| Compound | Method | Modulus of rigidity (G) [GPa] | Young's modulus E [GPa] |
|---|---|---|---|
| η-Cr3Nb3C | PBEsol | 134 | 342 |